First-principles data

r²SCAN on HSE06 geometries gives the F–Si complex (F_O–Si_Hf) in ordered Hf₀.₅Zr₀.₅O₂ in Pc (polar orthorhombic phase, Hf and Zr in alternate (001) planes, charge 0, spin 1/2, on the O site with 2 Hf and 1 Zr at a mean 2.11 Å, about C1 symmetry, nucleus: Zr with 7 O at 2.10 to 2.29 Å, 3.3 Å from the atom with the most spin) (remark: this charge is never the stable one; the isotropic part lacks core polarization; in a test radical the isotropic part was over 25% off the all-electron value) a b(⁹¹Zr) (axial hf coupling, A∥ = a + 2b) of -0.84 MHz.
HSE06 predicts that the N–F complex (N_O–Fᵢ) in baddeleyite (ZrO₂) (charge -1, spin 1/2, on the O site with 3 Zr at a mean 2.09 Å, about C1 symmetry, nucleus: Zr with 6 O at 2.05 to 2.32 Å and 1 N at 2.18 Å, 2.18 Å from the atom with the most spin) (remark: this charge is never the stable one; the isotropic part lacks core polarization) has a b(⁹¹Zr) (axial hf coupling, A∥ = a + 2b) of 0.46 MHz.